According to DFT-r2SCAN, Hf3Cu4Si6 (I4/mmm) has an unscreened intraband plasma energy of 3.76 eV, a smallest principal Drude plasma energy ħω_p of 2.47 eV, an energy of the lowest plasmon mode of 18.65 eV, a −ε1/ε2 at 633 nm of 0.00, a solar absorptance at zero transmittance of 43 % and a visible light transmittance of a 10 nm film of 21 %.
According to DFT-r2SCAN, Cu15Si4-type Li15Ge4 has an unscreened intraband plasma energy of 1.69 eV, an energy of the lowest plasmon mode of 12.21 eV, a solar absorptance at zero transmittance of 58 %, a visible light transmittance of a 10 nm film of 32 % and an average interband dielectric loss factor ε″ over the 800–2500 nm band of 13.
According to DFT-r2SCAN, ordered Ta0.875Nb0.125 (I4/mmm) has an unscreened intraband plasma energy of 7.99 eV, a smallest principal Drude plasma energy ħω_p of 7.61 eV, an energy of the lowest plasmon mode of 21.70 eV, a −ε1/ε2 at 633 nm of 0.60, a solar absorptance at zero transmittance of 32 % and a visible light transmittance of a 10 nm film of 44 %.
According to DFT-r2SCAN, Sc8Te (P-62m) has an unscreened intraband plasma energy of 2.38 eV, a smallest principal Drude plasma energy ħω_p of 1.21 eV, an energy of the lowest plasmon mode of 13.82 eV, a −ε1/ε2 at 633 nm of 0.02, a solar absorptance at zero transmittance of 47 % and a visible light transmittance of a 10 nm film of 24 %.
At the DFT-r2SCAN level, La2Ru3PtGe4 (P-4m2) shows an unscreened intraband plasma energy of 3.26 eV, a smallest principal Drude plasma energy ħω_p of 2.67 eV, an energy of the lowest plasmon mode of 14.59 eV, a solar absorptance at zero transmittance of 49 %, a visible light transmittance of a 10 nm film of 28 % and a spectral width of the indefinite-permittivity range of 0.00 eV.
At the DFT-r2SCAN level, Cr23C6 (Fm-3m) shows an unscreened intraband plasma energy of 0.96 eV, a smallest principal Drude plasma energy ħω_p of 0.79 eV, an energy of the lowest plasmon mode of 13.03 eV, a solar absorptance at zero transmittance of 41 %, a visible light transmittance of a 10 nm film of 14 % and an average interband dielectric loss factor ε″ over the 800–2500 nm band of 47.
At the DFT-r2SCAN level, Tl-1201 (TlBa2CuO5) shows an unscreened intraband plasma energy of 2.25 eV, a solar absorptance at zero transmittance of 75 %, a visible light transmittance of a 10 nm film of 83 % and an average interband dielectric loss factor ε″ over the 800–2500 nm band of 5.5.
According to DFT-r2SCAN, NiCu2Zn6 (P-3m1) has an unscreened intraband plasma energy of 7.57 eV, a smallest principal Drude plasma energy ħω_p of 6.86 eV, an energy of the lowest plasmon mode of 13.08 eV, a −ε1/ε2 at 633 nm of 0.24, a solar absorptance at zero transmittance of 27 % and a visible light transmittance of a 10 nm film of 20 %.
According to DFT-r2SCAN, La6Pd13Cd4 (Im-3m) has an unscreened intraband plasma energy of 2.61 eV, an energy of the lowest plasmon mode of 10.77 eV, a solar absorptance at zero transmittance of 46 %, a visible light transmittance of a 10 nm film of 26 % and an average interband dielectric loss factor ε″ over the 800–2500 nm band of 35.
At the DFT-r2SCAN level, NbPd3 (P63/mmc) shows an unscreened intraband plasma energy of 3.93 eV, a smallest principal Drude plasma energy ħω_p of 3.05 eV, an energy of the lowest plasmon mode of 9.30 eV, a solar absorptance at zero transmittance of 40 %, a visible light transmittance of a 10 nm film of 10 % and a spectral width of the indefinite-permittivity range of 0.00 eV.
According to DFT-r2SCAN, Sc8Ru2Ga (Imm2) has an unscreened intraband plasma energy of 1.67 eV, a smallest principal Drude plasma energy ħω_p of 1.09 eV, an energy of the lowest plasmon mode of 12.99 eV, a solar absorptance at zero transmittance of 47 %, a visible light transmittance of a 10 nm film of 22 % and a spectral width of the indefinite-permittivity range of 0.00 eV.
At the DFT-r2SCAN level, Pd2AuIn (Pmma) shows an unscreened intraband plasma energy of 5.70 eV, a smallest principal Drude plasma energy ħω_p of 4.96 eV, a −ε1/ε2 at 633 nm of 0.29, a solar absorptance at zero transmittance of 35 %, a visible light transmittance of a 10 nm film of 28 % and a spectral width of the indefinite-permittivity range of 0.00 eV.
According to DFT-r2SCAN, NiPS (P21/c) has an unscreened intraband plasma energy of 3.09 eV, a smallest principal Drude plasma energy ħω_p of 1.50 eV, an energy of the lowest plasmon mode of 21.33 eV, a solar absorptance at zero transmittance of 51 %, a visible light transmittance of a 10 nm film of 31 % and a spectral width of the indefinite-permittivity range of 0.00 eV.
According to DFT-r2SCAN, CaMg9Ag3 (C2/m) has an unscreened intraband plasma energy of 5.14 eV, a smallest principal Drude plasma energy ħω_p of 5.02 eV, an energy of the lowest plasmon mode of 9.52 eV, a −ε1/ε2 at 633 nm of 1.5, a solar absorptance at zero transmittance of 19 % and a visible light transmittance of a 10 nm film of 30 %.
According to DFT-r2SCAN, HfCu5Al7 (Imm2) has an unscreened intraband plasma energy of 4.30 eV, a smallest principal Drude plasma energy ħω_p of 3.51 eV, an energy of the lowest plasmon mode of 16.71 eV, a solar absorptance at zero transmittance of 37 %, a visible light transmittance of a 10 nm film of 14 % and a spectral width of the indefinite-permittivity range of 0.00 eV.
According to DFT-r2SCAN, Zr3ZnAl (Cmcm) has an unscreened intraband plasma energy of 2.63 eV, a smallest principal Drude plasma energy ħω_p of 1.55 eV, an energy of the lowest plasmon mode of 15.67 eV, a solar absorptance at zero transmittance of 42 %, a visible light transmittance of a 10 nm film of 15 % and a spectral width of the indefinite-permittivity range of 0.00 eV.
At the DFT-r2SCAN level, BaRh3Ge6 (Cmcm) shows an unscreened intraband plasma energy of 3.22 eV, a smallest principal Drude plasma energy ħω_p of 1.54 eV, an energy of the lowest plasmon mode of 15.52 eV, a solar absorptance at zero transmittance of 49 %, a visible light transmittance of a 10 nm film of 28 % and a spectral width of the indefinite-permittivity range of 0.12 eV.
According to DFT-r2SCAN, LaZn4Si3 (P4/mmm) has an unscreened intraband plasma energy of 4.32 eV, a smallest principal Drude plasma energy ħω_p of 2.65 eV, an energy of the lowest plasmon mode of 14.40 eV, a −ε1/ε2 at 633 nm of 0.14, a solar absorptance at zero transmittance of 39 % and a visible light transmittance of a 10 nm film of 19 %.
According to DFT-r2SCAN, Ti2Pd2Au (Cmcm) has an unscreened intraband plasma energy of 2.89 eV, a smallest principal Drude plasma energy ħω_p of 2.68 eV, an energy of the lowest plasmon mode of 11.51 eV, a solar absorptance at zero transmittance of 48 %, a visible light transmittance of a 10 nm film of 23 % and a spectral width of the indefinite-permittivity range of 0.00 eV.
According to DFT-r2SCAN, Sc4BBr2Cl3 (C2/m) has an unscreened intraband plasma energy of 2.06 eV, a smallest principal Drude plasma energy ħω_p of 0.62 eV, an energy of the lowest plasmon mode of 1.25 eV, a photon-energy span of the clear window above the plasmon of 0.00 eV, a solar absorptance at zero transmittance of 72 % and a visible light transmittance of a 10 nm film of 58 %.
At the DFT-r2SCAN level, Rh3IrPt4 (I4/mmm) shows an unscreened intraband plasma energy of 7.78 eV, a smallest principal Drude plasma energy ħω_p of 7.73 eV, a −ε1/ε2 at 633 nm of 1.1, a solar absorptance at zero transmittance of 18 %, a visible light transmittance of a 10 nm film of 13 % and a spectral width of the indefinite-permittivity range of 0.00 eV.
According to DFT-r2SCAN, Y8PdGa2 (C2/m) has an unscreened intraband plasma energy of 1.77 eV, a smallest principal Drude plasma energy ħω_p of 1.63 eV, an energy of the lowest plasmon mode of 12.57 eV, a −ε1/ε2 at 633 nm of 0.15, a solar absorptance at zero transmittance of 44 % and a visible light transmittance of a 10 nm film of 30 %.
According to DFT-r2SCAN, Ba2Zn5Si3 (P4mm) has an unscreened intraband plasma energy of 3.61 eV, a smallest principal Drude plasma energy ħω_p of 2.11 eV, an energy of the lowest plasmon mode of 12.18 eV, a solar absorptance at zero transmittance of 47 %, a visible light transmittance of a 10 nm film of 21 % and a spectral width of the indefinite-permittivity range of 0.00 eV.
According to r2SCAN+rVV10, Bi2Cu2InO4Te2 (I4/mmm) has an unscreened intraband plasma energy of 2.74 eV, a smallest principal Drude plasma energy ħω_p of 0.50 eV, an energy of the lowest plasmon mode of 11.71 eV, a solar absorptance at zero transmittance of 69 %, a visible light transmittance of a 10 nm film of 68 % and a spectral width of the indefinite-permittivity range of 0.55 eV.